Simulation summary

K2SbNbO6 (space group Pm, No. 6), neutral H_i center, 30-atom simulation cell, with respect to the elemental phases by SevenNet-0 (machine-learned potential) -> energy of formation -0.1 eV
NaCl-type gallium telluride, neutral Te_Ga center, 32-atom cell, Ga-rich growth conditions by DFT (PBEsol) (remark: doubtful) -> energy of formation 1.2 eV
SnGe7 (space group P-43m), neutral Sn vacancy, 32-atom cell, Ge-rich by SevenNet-0 (machine-learned potential) -> energy of formation 1.2 eV
4H-germanium (space group P63/mmc, No. 194), neutral H_i center, 32-atom simulation cell, with respect to the elemental phases by MS2 (remark: doubtful: it includes the strain energy of another functional's geometry) -> energy of formation 1.1 eV
GeS2 (space group Ibam), neutral S-on-Ge antisite, under -2.4% of biaxial strain in the (001) plane, 36-atom cell, Ge-rich by rVV10 -> energy of formation 3.4 eV
O3-NaRhO2, neutral V_O center, 28-atom simulation cell, with respect to the elemental phases by SevenNet-0 (machine-learned potential) -> energy of formation 3.0 eV
In4Te5S (space group Cm, No. 8), neutral V_Te center (site 2 of 3), 30-atom simulation cell, with respect to the elemental phases by r2SCAN+D4 (remark: doubtful: it includes the strain energy of another functional's geometry) -> energy of formation 1.9 eV
MgNiO2 (space group C2/m, No. 12), neutral V_O center (next to 2 Mg and 4 Ni), 24-atom simulation cell, with respect to the elemental phases by DFT (PBE) (remark: doubtful) -> energy of formation 3.5 eV
B2NP (space group P3m1, No. 156), neutral V_B center (4-fold site), 36-atom simulation cell, with respect to the elemental phases by DFT-LDA (remark: doubtful: it includes the strain energy of another functional's geometry) -> energy of formation 0.8 eV
Hf2ZrTiO8 (space group I-42m, No. 121), neutral V_Hf center, 24-atom simulation cell, with respect to the elemental phases by MACE-MPA-0+D3(BJ) (machine-learned potential) -> energy of formation 16.5 eV
gallium antimonide (space group P3m1, No. 156), neutral Ga_Sb center, 36-atom cell, Ga-rich growth conditions by PET-OMat-S (machine-learned potential) -> energy of formation 0.6 eV
high-temperature tetragonal niobium oxyphosphate, neutral V_O center (next to 1 Nb), 28-atom simulation cell, with respect to the elemental phases by DFT (PBE) (remark: doubtful: it includes the strain energy of another functional's geometry) -> energy of formation 5.6 eV
HfTaC2 (space group P4/mmm), neutral C vacancy (next to 4 Hf and 2 Ta), 32-atom cell, from the pure elements by PET-OMAD-S (machine-learned potential) -> energy of formation 1.4 eV
Ag2Al5 (space group R-3m, No. 166), neutral Ag_i center, 28-atom cell, Al-rich growth conditions by vdW-DF-cx (remark: doubtful: it includes the strain energy of another functional's geometry) -> energy of formation 3.5 eV
gallium selenide, neutral Ga_Se center in a sheet, 36-atom cell, Se-rich growth conditions by DFT (PBEsol) -> energy of formation 4.2 eV
Ti3NbCN3 (space group R3m, No. 160), neutral V_C center, 32-atom simulation cell, with respect to the elemental phases by PET-OMAD-S (machine-learned potential) -> energy of formation 0.8 eV
MgCdSnSiO6 (space group R3), neutral Cd-on-Sn antisite, 70-atom cell, from the pure elements by r2SCAN meta-GGA -> energy of formation 4.8 eV
Mg8SiGe3 (space group Pm-3m, No. 221), neutral V_Mg center, 24-atom simulation cell, with respect to the elemental phases by DFT (PBE) (remark: doubtful) -> energy of formation 1.6 eV
Si2CGe (space group R3m, No. 160), neutral Ge_i center, 28-atom simulation cell, with respect to the elemental phases by PET-OMAD-S (machine-learned potential) -> energy of formation 2.1 eV
In4Se3S (space group P3m1, No. 156), neutral V_Se center (site 3 of 3), 32-atom simulation cell, with respect to the elemental phases by MACE-MPA-0+D3(BJ) (machine-learned potential) -> energy of formation 2.5 eV
hafnium titanate (space group I-4m2, No. 119), neutral V_Ti center, 30-atom simulation cell, with respect to the elemental phases by DFT (PBEsol) -> energy of formation 15.8 eV
Sc4InN5 (space group R-3m), neutral N vacancy (site 2 of 3), 30-atom cell, from the pure elements by rev-vdW-DF2 (remark: doubtful: it includes the strain energy of another functional's geometry) -> energy of formation 2.1 eV
rock-salt YSe (space group Fm-3m), neutral Y vacancy, 32-atom cell, Y-rich by DFT (PBEsol) (remark: doubtful) -> energy of formation 0.9 eV
Ga2SbAs (space group P-4m2, No. 115), neutral V_Sb center, 32-atom simulation cell, with respect to the elemental phases by PBE+D3 (remark: doubtful: it includes the strain energy of another functional's geometry) -> energy of formation 2.3 eV
AgP2BiSe6, neutral Bi_Se center (3-fold site) in a sheet, 30-atom simulation cell, with respect to the elemental phases by DFT-LDA (remark: doubtful: it includes the strain energy of another functional's geometry) -> energy of formation 1.0 eV
WMo3Te8 (space group Pmm2, No. 25), neutral V_Mo center (site 2 of 3), 24-atom simulation cell, with respect to the elemental phases by optB88-vdW (remark: doubtful: it includes the strain energy of another functional's geometry) -> energy of formation 2.7 eV
B1 scandium nitride, neutral V_N center, 32-atom cell, Sc-rich growth conditions by SevenNet-l3i5 (machine-learned potential) -> energy of formation -0.5 eV
In2Ga4AsSb5 (space group Pm, No. 6), neutral V_Ga center (site 3 of 4), 24-atom simulation cell, with respect to the elemental phases by DFT-LDA (remark: doubtful: it includes the strain energy of another functional's geometry) -> energy of formation 2.0 eV
lithium aluminide (space group I41/amd, No. 141), neutral V_Al center, (001) biaxial strain ε = -0.75%, 32-atom cell, Al-rich limit by DFT-LDA -> energy of formation 0.9 eV
CSi4 (space group C2/m), neutral C-on-Si antisite (site 2 of 4), 30-atom cell, Si-rich by MACE-MPA-0 (machine-learned potential) -> energy of formation -1.0 eV
KCu3S2 (space group C2/m, No. 12), neutral V_Cu center (10-fold site), 36-atom simulation cell, with respect to the elemental phases by DFT (PBEsol) -> energy of formation 0.2 eV
GaAlNAs (space group P3m1, No. 156), neutral As_Ga center (4-fold site), 32-atom simulation cell, with respect to the elemental phases by DFT (PBE) -> energy of formation 1.2 eV